zinc-blende SiGe, selenium on the silicon site (Se_Si), an ordered alloy, charge +1, spin 1/2, about Td symmetry, nucleus: Si with 4 Ge at 2.38 to 2.40 Å, 2.38 Å from the atom with the most spin, mean of 12 alike by PBEsol on HSE06 geometries => net spin within the atom's Voronoi cell 0.009 electrons
CdS:In (wurtzite, P63mc) with In_Cd on 6.25% of the Cd sublattice, 1.2×10²¹ cm⁻³, periodic dopant array, charge state q = 0, cell fixed to the undoped r2SCAN+rVV10 lattice, no SOC by HSE06 on r2SCAN geometries (remark: not checked against measurements) => doping-induced shift of the lowest sublevel of the split conduction band edge (majority spin) -0.451 eV, spectral weight of the lowest sublevel of the split conduction band edge (majority spin) 84 %, 2nd-lowest majority-spin CBM sublevel shift (doped minus undoped) 0.812 eV, w2 of the split conduction band minimum (majority spin) 15 %
wurtzite GaN, cadmium–manganese complex (Cd_Ga–Mn_Ga), charge +1, spin 1, about Cs symmetry, nucleus: Ga with 4 N at 1.92 to 2.01 Å, 3.22 Å from the atom with the most spin, mean of 2 alike by DD-PBE0 on HSE06 geometries => ⁶⁹Ga nuclear quadrupole coupling eQV_zz/h 28.8 MHz, net spin within the atom's Voronoi cell 0.010 electrons
amorphous mixed oxide of indium, gallium and zinc in the atomic proportions 4:1:1, O atom (bonded to 4 In; 3.94 Å from the defect) at an O vacancy holding two H (charge 0; as two H on metals; the missing O was bonded to 4 In; nearest metals In at 2.1 Å, In at 2.2 Å, In at 2.3 Å, In at 2.4 Å and Ga at 3.2 Å) by DFT-r2SCAN (remark: such values missed their lab check; a learned potential made the glass) => NQCC C_Q for ¹⁷O 1.68 MHz, asymmetry parameter of the nuclear quadrupole interaction 0.89
hydrogen interstitial close to the amorphous HfO2/amorphous Al2O3 interface, d = 1.0 Å from interface 1 into a-Al2O3, bonding: 1 O (q = +1), 1 Al + 1 Hf (q = -1) by DFT-HSE06 (remark: one site in one model; this method missed its lab check; includes rebonding) => offset ΔQ of the potential energy minima in the configuration coordinate diagram, +1/-1 10.9 amu^½ Å
oxygen interstitial close to the amorphous Al2O3/amorphous In3GaZn2O8 interface, 2.6 Å from interface 2 on the a-In3GaZn2O8 side, q = +1: 1 O + 1 Zn neighbours, q = -2: 1 Ga + 1 In + 1 Zn neighbours by HISS (remark: one site in one model; not converged with the cell's size; the same calculation in HSE06 missed its lab check) => (+1/0) charge transition level above the VBM of amorphous In3GaZn2O8 1.49 eV
AlN(0001) with a 3:4 ratio of adsorbed F to top-layer Al, intact adsorbed SiH2Cl2, adsorption density 1.00 nm⁻² by r2SCAN on r2SCAN+rVV10 geometries (remark: the slab has an unscreened polarization field; at best metastable, as a reacted form is lower; a bond of the surface opens) => ΔE_vac relative to the adsorbate-free surface 0.26 eV
an extra Sr atom in amorphous Ta2O5, charge +2, Fermi level at mid-gap, mean over cells' lowest sites by DFT-r2SCAN (remark: not checked against measurements; a learned potential made the glass) => solution energy with respect to elemental bulk Sr -6.09 eV, solution energy relative to a free strontium atom -7.92 eV
gas-phase dissociative ionization e⁻ + Ti(OMe)4(NHMe2) → Ti(OMe)3(NHMe2) + OCH3⁺ (rearranged) + 2 e⁻ by PBE0-D3(BJ)//ωB97X-D3(BJ) (remark: not checked against measurements) => 0 K thermochemical limit for the reaction 11.03 eV
amorphous mixed oxide of indium, gallium and zinc in the atomic proportions 1:3:6, O atom (bonded to 1 Ga and 2 Zn; to 1 Ga and 3 Zn without the defect; 3.24 Å from the defect) at an O vacancy (charge +2; the missing O was bonded to 4 Zn; nearest metals Zn at 2.4 Å, Zn at 2.8 Å, Zn at 3.0 Å, Zn at 3.1 Å and Ga at 3.6 Å) by HSE06 on r2SCAN geometries (remark: such values missed their lab check; a learned potential made the glass; includes a lasting rearrangement of the glass) => NQCC C_Q for ¹⁷O 4.88 MHz
V_Ga near the interface of HfO2 with the (110) face of GaAs, 3.3 Å from interface 2 on the GaAs side, lower GaAs (110) abutting HfO2, 4×As coordination by TASK (remark: one site in one model; a metastable level in HSE06; the defect moves or rebonds away from this site; the same calculation in HSE06 missed its lab check) => +1/0 CTL relative to the GaAs VBM 0.52 eV
amorphous mixed oxide of indium, gallium and zinc in the atomic proportions 3:1:1, In atom (bonded to 5 O; 3.78 Å from the defect) at an O vacancy (charge +2; the missing O was bonded to 2 In and 1 Ga; nearest metals Ga at 2.1 Å, In at 2.2 Å, In at 2.3 Å, In at 3.1 Å and Zn at 3.4 Å) by DFT-r2SCAN (remark: such values missed their lab check, which had only other elements; a learned potential made the glass) => C_Q (e²qQ/h) of ¹¹⁵In -296 MHz, asymmetry parameter of the nuclear quadrupole interaction 0.38
the reaction N2O* → NO* + N* on Ru(0001) precovered with 4.9 C2H5 per nm², 1.02 nm² cell by RPBE//rev-vdW-DF2 (remark: the layer has a lower arrangement that the search missed; the layer rearranges into a higher form than its reference, and a lower one may exist; the search may have missed a lower arrangement of the layer) => Ea,rev (from separately adsorbed products) 2.19 eV, ΔEa,app (covered − clean), with gas-phase reference states 0.42 eV
octafluorocyclobutane adsorbed on bare GaAs(110), not dissociated, surface concentration 0.74E14 cm-2 by r2SCAN+rVV10 (remark: this method missed its lab check) => E_ads (negative for stable adsorption) -0.41 eV
diamond-cubic Ge (space group Fd-3m, #227), divacancy (V_Ge–V_Ge), lowest-energy configuration for each charge state by DFT-HSE06 (remark: the spin is unsure) => formation energy relative to the unstrained crystal at -1.5% hydrostatic volume strain, defect charge 0 -200 meV, formation energy relative to the unstrained crystal at +1.5% hydrostatic volume strain, defect charge 0 159 meV, strain-induced change in formation energy of the defect in charge state 0, most favourable orientation, (001) biaxial strain of -2% -496 meV, strain-induced change in formation energy of the defect in charge state 0, most favourable orientation, (001) biaxial strain of +2% 153 meV, formation enthalpy change of the defect in charge state 0 with uniaxial loading along [110] to -1% strain, preferred orientation -164 meV, formation enthalpy change of the defect in charge state 0 with uniaxial loading along [110] to +1% strain, preferred orientation 11 meV
SiO2 on Si(110), Si atom (bonded to 3 O at 1.61 to 1.63 Å and 1 Si at 2.32 Å; bonded to the added O; 1.3 Å into the amorphous SiO2 from the interface) at a Si dangling bond (backed by two O and one Si) with added OH (charge 0; 1.6 Å into the amorphous SiO2 from the interface) in a stack by HSE06 ΔSCF (remark: atoms' shifts narrowly missed their lab check; one small model of the interface; the frozen core made Si's shifts 12% too large in test molecules) => EB(Si 2p, with defect) − EB(Si 2p, same atom without defect) 0.40 eV
amorphous gallium zinc oxide with an atomic Ga:Zn ratio of 2:1, O atom (bonded to 2 Ga and 1 Zn; 2.73 Å from the defect) at an O vacancy holding one H (charge +1; as H on metal; the missing O was bonded to 2 Ga and 1 Zn; nearest metals Ga at 2.1 Å, Zn at 2.4 Å, Ga at 2.5 Å, Ga at 2.6 Å and Zn at 3.2 Å) by DFT-r2SCAN (remark: such values missed their lab check; a learned potential made the glass) => NQCC C_Q for ¹⁷O 4.43 MHz, asymmetry parameter of the nuclear quadrupole interaction 0.62
ZrSiO4 (space group I41/amd, #141), ruthenium on the silicon site (Ru_Si) by DD-RSH-CAM => 0–0 transition energy for hole capture starting from charge state -1 4.43 eV, reorganization energy for hole capture by the q = -1 defect 1.01 eV, mean energy of the phonons coupled to hole capture by a centre of charge -1 88 meV, lower bound on the electron–phonon coupling strength (Huang–Rhys S) for hole capture at defect charge -1 11.6, classical nonradiative hole-trapping barrier (defect charge -1 before capture) 2.87 eV, peak emission energy Eem for hole capture at charge -1 (if radiative) 3.41 eV
amorphous Y2Si2O7, reaction Y-O + NH3 → Y-NH2 + H-O of one molecule with one Y-O bond, at one 2.3 Å bond picked as typical, with the attacked Y bonded to 7 O, and the leaving O to 1 Si and 3 Y at angles of 98°, 105° and 129° to the bond by transition-state theory on r2SCAN+rVV10 (remark: not checked against measurements; a learned potential made the glass; other bonds change too; may be several orders of magnitude too high; the search is unsure in glasses with a metal; the attacked bond doesn't fully break; no tunnelling or back reaction) => log10(k/s⁻¹) at 25 °C, with the molecule already next to the bond -28.3, log10 per-bond rate (s⁻¹, equilibrated with 1 bar of gas, 25 °C) -35.6
amorphous indium zinc oxide with an atomic In:Zn ratio of 2:1, O atom (bonded to 4 In; 2.95 Å from the defect) at an O vacancy with one H 2.5 Å away (charge -1; as H on metal; the missing O was bonded to 4 In; the metals nearest to the vacant site are In at 1.6 Å, In at 1.9 Å, In at 2.4 Å, In at 2.6 Å and Zn at 3.6 Å) by DFT-r2SCAN (remark: not checked against measurements; a learned potential made the glass; it may ionize in a larger cell; metals trap two of the electrons, and in HSE06 such forms are almost never as stable as charge +1; without the cell's charged background, about 0.2 eV higher per unit of positive charge; with the core hole its sign may differ) => initial-state ΔBE(O 1s) vs. the O mean in the defect-free film 0.19 eV, initial-state O 1s core-level binding energy shift relative to the same atom in the defect-free structure 0.08 eV
amorphous mixed oxide of indium, gallium and zinc in the atomic proportions 3:2:1, O atom (bonded to 3 In at 2.05 to 2.28 Å), sample 5, generated by quenching, no defect introduced by r2SCAN with semicore states (remark: such values missed their lab check; a learned potential made the glass) => NQCC C_Q for ¹⁷O 4.94 MHz
aqueous cleavage of the Si-O bond of Si(OSi(OH)3)2F-OSi(OH)3 (a cluster model of SiO2) by OH⁻, associative pathway, 3 additional explicit waters, etchant concentration 1 mol/L by PBE0-D3(BJ)/SMD//B3LYP-D4 (remark: this method missed its lab check) => free-energy difference at 25 °C (first intermediate, an adduct, minus separated reactants) 6.5 kJ mol⁻¹, ΔG(IM2) relative to isolated reactants (adduct, T = 25 °C) -32.2 kJ mol⁻¹, G(TS3, Si-O breaking) − ΣG(isolated reactants) at 25 °C -7.0 kJ mol⁻¹
AlN in the flat-layer P6_3/mmc-type hexagonal structure (planarity imposed), with Be on 25% and Si on 25% of cation sites, zero pressure, one Al24Be12Si12N48 SQS by HSE06 on r2SCAN+rVV10 geometries (remark: this method missed its lab check) => calculated electronic band gap (counting any defect levels) 3.33 eV
Au at the Mo(110)/TiN(111) coincidence interface with N-terminated TiN, one solute atom per 0.98 nm², with TiN strained 0.2% and -2.7% to fit a 14:13 surface-cell match at 0.8° rotation by RPBE (remark: not checked against measurements; an idealized interface, with no sites tried inside the TiN) => E_seg,min (from a bulk Mo substitutional site, negative if bound) -0.78 eV
reaction IrCp(CO)2* → Ir(CO)2* + (Cp)* on Ir(111) precovered with 5.6 CO per nm², in-plane cell area 1.61 nm² by optB88-vdW//rev-vdW-DF2 (remark: the same calculation in rev-vdW-DF2 missed its lab check on clean surfaces' barriers) => transition-state energy referenced to the vapor-phase reactant -1.89 eV, ΔEa,app (covered − clean), with gas-phase reference states 1.13 eV
anatase TiO2 (I41/amd) with H on 1.56% of the O sites (9.1×10²⁰ cm⁻³), periodic array of neutral dopants, at the undoped r2SCAN lattice, no spin-orbit coupling by DFT-r2SCAN (remark: not checked against measurements) => Fermi velocity relative to that of the undoped band, corrected for supercell zone folding 0.93, spectral weight of the unfolded band at the Fermi surface 96 %, fraction of the band's weight on hydrogen at the Fermi surface 0.0 %, replaced-atom character of the undoped band at the Fermi surface 0.1 %
SiH2I2* → SiH2I* + I* on the Si-terminated tetragonal MoSi2(112) surface with 4.0 N(CH3)2/nm² preadsorbed, in-plane cell area 1.24 nm² by rev-vdW-DF2 (remark: the barrier may be too high, as the path starts above the reactants' lowest state; the surface itself rearranges; the layer rearranges into a higher form than its reference, and a lower one may exist; DFT didn't follow the whole path) => dTS(Si-I), breaking bond 2.60 angstrom, absolute value of the transition-state imaginary frequency, frozen slab 180 cm⁻¹, transition-state net Bader charge of the adsorbate -0.53 e, ZPE difference between transition state and initial state -0.09 eV
one H atom on free-standing monolayer h-BN with a four-atom hole (one B and its three neighbours), at the saddle point for passage through the sheet by rev-vdW-DF2 on r2SCAN+rVV10 geometries (remark: bonds of the sheet break open) => total spin magnetic moment 1 μ_B
the gas-phase ligand exchange CrO2Cl2 + Al(N(CH3)2)3 → CrO2(N(CH3)2)Cl + Al(N(CH3)2)2Cl by transition-state theory with Eckart tunneling on r2SCAN-D4//ωB97X-D3(BJ) (remark: not checked against measurements; part of the path wasn't followed, so the barrier may be higher; overstated, as the saddle lies below the reactants) => log10 k_HPL at 100 °C (k in cm³/molecule/s) -9.7, log10 k_HPL at 200 °C (k in cm³/molecule/s) -10.4, log10 k_HPL at 300 °C (k in cm³/molecule/s) -11.3, log10 k_HPL at 400 °C (k in cm³/molecule/s) -11.9
clean InN(10-10), reaction NH3(g) → NH2* + H* (dissociative adsorption; NH2 goes to the In atom and H to the N atom) at two top atoms that face each other across a trough (bare In and bare N), 1.61 nm² cell by RPBE//r2SCAN+rVV10 (remark: not checked against measurements) => E_ads before reaction (negative = bound) -0.90 eV, reaction energy with the separated reactants as the zero of energy, to the product -1.11 eV
bare tetragonal SrTiO3(001), SrO-ended, ordered monolayer of the amine C12H27N (R-NH2 → RNH2*, R = dodecyl), 4.95 molecules per nm², 3 per cell by rev-vdW-DF2 => n(gauche) for the tail bonds 0 per cell, mean count of surface attachment bonds 1 per molecule, average N(molecule)–Sr(surface) bond distance 2.72 angstrom
SiF3-NHSiH3 + H2O reaction in aqueous solution (Si–N cleavage, silicon nitride cluster model), associative route in pure H₂O, 4 explicit waters in addition to the reactants by r2SCAN-D4/SMD//B3LYP-D4 (remark: this method missed its lab check; in ωB97M-V/SMD it lies below a neighboring minimum, so is no barrier from that side) => G(TS2) − G(separated reactants) for H transfer at 25 °C -5.1 kJ mol⁻¹